Q: What does r2SCAN give for the (010) surface of YAsS [Pnma] (5.7 Å film)?
A: The surface formation energy is 1.43 J m-2.

Task: estimate the r2SCAN result for SrPtIn2 [P21/m].
Answer: near-Fermi-level density of states (DOS, window half-width ≈ 0.4 eV) 0.395 states/eV per atom

Task: estimate the LDA result for the (100) face of Ge1 Te1 U1 [#139] (4.1-Å-thick slab).
Answer: workfunction 4.71 eV

Q: What does mBEEF give for niobium tungsten silicide (Nb2WSi6) [#21]?
A: The calculated E_gap is 0.00 eV.

Q: What does PBEsol give for the (100) face of Cd2 Mg1 S1 Se2 [#44] (12.6-Å-thick slab)?
A: The CBM depth below vacuum is 4.27 eV.

Q: What does r²SCAN+D3(BJ) give for a 2D sheet of monoclinic 1T'-tungsten telluride (4L)?
A: The avg. NN distance r_NN is 2.742 Å, the geometric thickness (center to center of the outermost atoms) is 25.62 Å and the average spacing between adjacent layers is 7.157 Å.

Q: What does r2SCAN give for the (100) face of Ca-Pd-Cu compound Ca2Pd2Cu [#43] (7.2-Å-thick slab)?
A: The near-Fermi-level density of states (DOS, window half-width ≈ 0.2 eV) is 0.384 states/eV per atom.

Task: estimate the PET-OMAD-S (machine-learned potential) result for Cu_Sn in D019 Ti3Sn (1/6 substitution).
Answer: substitutional energy 1.76 eV

Q: What does HSE06 give for the (10-10) face of Ni-Cu-Zn compound NiCu2Zn3 [#164] (3.5-Å-thick slab) (remark: doubtful: it includes the strain energy of another functional's geometry)?
A: The surface formation energy is 1.33 J m-2.

Q: What does PBEsol give for the (010) surface of Mg5Rh6Si [Cmmm] (6.4 Å film)?
A: The calculated E_gap is 0.00 eV.

Task: estimate the OFR2 result for the Co-Zn compound Co4Zn [#87].
Answer: near-Fermi-level density of states (DOS, window half-width ≈ 0.2 eV) 0.998 states/eV per atom, spin polarisation of the electronic states near the Fermi level -67.29 % and highest spin magnetic moment among all atomic sites 1.643 Bohr magnetons

Task: estimate the HSE06 result for the (010) surface of Y6Bi5Te [C2/m] (19.8 Å film).
Answer: calculated E_gap 0.00 eV

Q: What does PBEsol give for a neutral B-on-Rh antisite in Ti2Rh6B [Fm-3m] (36-atom cell, from the pure elements) (remark: doubtful)?
A: The formation energy E_f is 1.06 eV.

Q: What does HSE06 give for F_S (site 1 of 2) in barium strontium sulfide (BaSr2S3) [#71] (1/15 substitution)?
A: The calculated max. energy gap near E_F is 3.291 eV and the calculated E_LUMO − E_HOMO is 0.000 eV.

Q: What does PET-OMAD-S (machine-learned potential) give for the Ti-Pd compound Ti3Pd7 [#12]?
A: The G_H is 82.50 GPa, the Hill-averaged Young's modulus is 215.0 GPa, the isotropic Poisson ratio (VRH) is 0.303, the longitudinal acoustic velocity (polycrystalline average) is 5.377 km s⁻¹, the polycrystalline shear wave velocity is 2.859 km s⁻¹ and the Debye temperature from elastic constants is 389.0 K.

Task: estimate the SOGGA result for the (110) face of lanthanum gallium oxide (La3GaO) [#12] (12.4-Å-thick slab).
Answer: near-Fermi-level density of states (DOS, window half-width ≈ 0.2 eV) 0.991 states/eV per atom